Crystal & System & Functional & Remark & ΔH(298 K) relative to separated reactants [kJ mol⁻¹] \\
\hline
reaction intermediate of Ir(CH3)3F3 + Al(CH3)3 → Ir(CH3)4F2 + Al(CH3)2F (ligand exchange, gas phase) & doublet, whose only reacting bonds are the old Al-C and the new Al-F, off the path & ωB97M-V//ωB97X-D3(BJ) & not checked against measurements; strong spin-orbit coupling is left out & -189.1 \\
reactant complex of the gas-phase protolysis Ni(Me-amd)2 + N2H4 → Ni(Me-amd)(NH2NH) + HMe-amd & singlet; HMe-amd: N,N'-dimethylacetamidine, Me-amd: N,N'-dimethylacetamidinate & ωB97M-V//ωB97X-D3(BJ) & not checked against measurements & -37.7 \\
product complex of the gas-phase oxygen transfer IrCp + N2O → IrOCp + N2 & triplet state & ωB97M-V//ωB97X-D3(BJ) & not checked against measurements; strong spin-orbit coupling is left out & -353.7 \\
reactant adduct in the vapor-phase protolysis step GeCl(OH)3 + H2O → Ge(OH)4 + HCl & in the singlet electronic state & r²SCAN-D4//ωB97X-D3(BJ) & not checked against measurements & -34.2 \\
the reactant complex of the gas-phase ligand exchange Ta(CH3)3Cl2 + GeH4 → TaH(CH3)3Cl + GeH3Cl & singlet & ωB97M-V//ωB97X-D3(BJ) & not checked against measurements & -6.4 \\
intermediate in the insertion reaction NbF5 + SiHCl → Nb(SiHClF)F4 in the gas phase & singlet state, off-pathway, with both old and new bonds present & ωB97M-V//ωB97X-D3(BJ) & not checked against measurements & -82.9 \\
the reactant complex of the gas-phase protolysis NbI5 + CH3CH(CH3)OH → Nb(CH3CH(CH3)O)I4 + HI & singlet & PW6B95-D3(BJ)//ωB97X-D3(BJ) & not checked against measurements & -77.0 \\
reactant adduct in the vapor-phase protolysis step GaClF2 + HCl → GaCl2F + HF & in the singlet electronic state & r²SCAN-D4//ωB97X-D3(BJ) & not checked against measurements & -44.6 \\
the reactant complex of the gas-phase oxidative addition Ru(Me-amd)2(CO) + N2H4 → Ru(Me-amd)2(NH2)2(CO) & singlet; Me-amd: N,N'-dimethylacetamidinate & PW6B95-D3(BJ)//ωB97X-D3(BJ) & not checked against measurements & -108.5 \\
the product complex of the gas-phase ligand exchange RhCl(CO)2 + Ga(CH3)3 → Rh(CH3)(CO)2 + Ga(CH3)2Cl & singlet & PBE0-D3(BJ)//ωB97X-D3(BJ) & not checked against measurements & -143.6 \\
an intermediate of the gas-phase ligand exchange AlF3 + SnCl4 → AlClF2 + SnCl3F & singlet, with both the old and the new bonds & ωB97M-V//ωB97X-D3(BJ) & not checked against measurements & -70.7 \\
product complex of the gas-phase ligand exchange Rh(acac)(cod) + SiCl4 → Rh(cod)Cl + SiCl3OC(CH3)(CHC(CH3)(O)) & singlet; acac: acetylacetonate, cod: 1,5-cyclooctadiene & PBE0-D3(BJ)//ωB97X-D3(BJ) & not checked against measurements & -41.4 \\
reactant complex of the gas-phase ligand exchange MoHCp(CO)3 + Al(CH3)3 → Mo(CH3)Cp(CO)3 + AlH(CH3)2 & in the singlet electronic state & ωB97M-V//ωB97X-D3(BJ) & not checked against measurements & -38.8 \\
an intermediate of the gas-phase ligand exchange Ta(N(CH3)2)5 + SiH2Cl2 → TaH(N(CH3)2)4 + SiHCl2N(CH3)2 & singlet, with both the old and the new bonds & PW6B95-D3(BJ)//ωB97X-D3(BJ) & not checked against measurements & -33.0 \\
product complex for the gas-phase silylation reaction HfI4 + Si2Cl6 → Hf(SiCl3)I3 + SiCl3I & in the singlet electronic state & PBE0-D3(BJ)//ωB97X-D3(BJ) & not checked against measurements & 76.3 \\
post-reaction complex for the gas-phase ligand metathesis WH2Br3 + AlH3 → WH3Br2 + AlH2Br & doublet spin state & PW6B95-D3(BJ)//ωB97X-D3(BJ) & not checked against measurements; strong spin-orbit coupling is left out & -189.3 \\
product complex of the gas-phase protolysis Nb(N(CH3)2)5 + CH3CH(CH3)OH → Nb(CH3CH(CH3)O)(N(CH3)2)4 + HN(CH3)2 & in the singlet electronic state & PW6B95-D3(BJ)//ωB97X-D3(BJ) & not checked against measurements & -102.2 \\
post-reaction complex for the gas-phase ligand metathesis Rh(CH3)Cl2 + Al(CH3)3 → Rh(CH3)2Cl + Al(CH3)2Cl & triplet state & PBE0-D3(BJ)//ωB97X-D3(BJ) & not checked against measurements & -199.5 \\
the reactant complex of the gas-phase oxidative addition RhCl(CO) + HF → RhHClF(CO) & triplet & PBE0-D3(BJ)//ωB97X-D3(BJ) & not checked against measurements & -42.7 \\
reactant complex of the gas-phase abstraction Pt(CH3)2(cod) + F → Pt(CH2)(CH3)(cod) + HF & doublet; cod: 1,5-cyclooctadiene & r²SCAN-D4//ωB97X-D3(BJ) & not checked against measurements & -219.0 \\
intermediate of the gas-phase ligand exchange Rh(hfac)(CO)2 + AlH(CH3)2 → RhH(CO)2 + Al(hfac)(CH3)2 & singlet, with both the old and the new bonds; hfac: hexafluoroacetylacetonate & PBE0-D3(BJ)//ωB97X-D3(BJ) & not checked against measurements & -135.9 \\
reactant complex of the gas-phase abstraction ScCp2Cl + H → ScCp2 + HCl & doublet spin state & PW6B95-D3(BJ)//ωB97X-D3(BJ) & not checked against measurements & -22.2 \\
reactant adduct in the vapor-phase ligand-exchange step SnHCl3 + BH3 → SnH2Cl2 + BH2Cl & in the singlet electronic state & PBE0-D3(BJ)//ωB97X-D3(BJ) & not checked against measurements & -63.0 \\
product complex of the gas-phase silylation WH2Cp2 + Si2Cl6 → WH(SiCl3)Cp2 + SiHCl3 & in the singlet electronic state & ωB97M-V//ωB97X-D3(BJ) & not checked against measurements & -118.3 \\
reactant complex of the gas-phase protolysis SiH(N(CH3)2)3 + HCl → SiCl(N(CH3)2)3 + H2 & in the singlet electronic state & r²SCAN-D4//ωB97X-D3(BJ) & not checked against measurements & -45.9 \\
reactant-side complex in the gas-phase protolytic ligand exchange IrCl3 + HN(CH3)2 → Ir(N(CH3)2)Cl2 + HCl & triplet state & ωB97M-V//ωB97X-D3(BJ) & not checked against measurements; strong spin-orbit coupling is left out & -201.5 \\
product complex of the gas-phase protolysis NiCp(NO) + HCl → NiCl(NO) + CpH & in the singlet electronic state & r²SCAN-D4//ωB97X-D3(BJ) & not checked against measurements; spin-contaminated & -2.5 \\
post-reaction complex for the gas-phase ligand metathesis WH3(O)F + AlH3 → WH4(O) + AlH2F & in the singlet electronic state & PBE0-D3(BJ)//ωB97X-D3(BJ) & not checked against measurements & -184.2 \\
reaction intermediate of HfF4 + Ga(CH3)3 → Hf(CH3)F3 + Ga(CH3)2F (ligand exchange, gas phase) & singlet state, old and new bonds both present & PW6B95-D3(BJ)//ωB97X-D3(BJ) & not checked against measurements & -46.7 \\
intermediate of the gas-phase ligand exchange Cu(dmap)2 + SiH3N(CH3)2 → Cu(N(CH3)2)(dmap) + SiH3OCH(CH2N(CH3)2)(CH3) & doublet, with both the old and the new bonds; dmap: 1-dimethylamino-2-propoxide & PBE0-D3(BJ)//ωB97X-D3(BJ) & not checked against measurements & -37.8 \\
an intermediate of the gas-phase ligand exchange Pt(CH2CHCH2)2 + SiH3N(CH3)2 → Pt(CH2CHCH2)(N(CH3)2) + SiH3CH2CHCH2 & singlet, with both the old and the new bonds & PBE0-D3(BJ)//ωB97X-D3(BJ) & not checked against measurements & 41.2 \\
reactant complex of the gas-phase abstraction Ru(acac)3 + OH → Ru(CH3C(O)CHC(CH2)O)(acac)2 + H2O & triplet; acac: acetylacetonate & PBE0-D3(BJ)//ωB97X-D3(BJ) & not checked against measurements & -46.0 \\